When WFePt6 (P4/mmm) is calculated with HISS, the volume is 14.8 Å³/atom.

We ran r2SCAN-L on monoclinic RnF₃ (#14) and found that its calculated smallest direct gap is 3.256 eV.

When tetragonal Np₂Te₅ (#137) is calculated with r2SCAN meta-GGA, the density of states within about 0.4 eV of the Fermi level is 0.878 states/eV per atom, the spin polarisation near the Fermi level is 52.52 % and the largest spin moment on one atom is 3.655 μB.

When L12 Pt₃Sn (#221) (under +1.8% shear between [110] and [001]) is calculated with HSE06 hybrid DFT, the density of states within about 0.2 eV of the Fermi level is 0.218 states/eV per atom, the mean Fermi velocity is 3.865 10⁵ m/s, the energy relative to the unstrained cell is 1.502 meV/atom and the shear stress is 1.649 GPa.

We ran HSE06 hybrid DFT on a sheet of USbAsO6 (+1% biaxial strain in its plane) and found that its calculated band gap is 3.75 eV.

When tetragonal Ag₉Pd (#83) is calculated with r2SCAN meta-GGA, the volume is 17.0 Å³/atom.

We ran PET-OMAD-S (machine-learned potential) on orthorhombic Au₂Ag₆As (#71) and found that its formation energy is 0.02 eV/atom.

When orthorhombic Au₂HgGeS₄ (#31) is calculated with r2SCAN meta-GGA (remark: doubtful), the hole mass (harmonic mean over directions) is 0.803 m_e.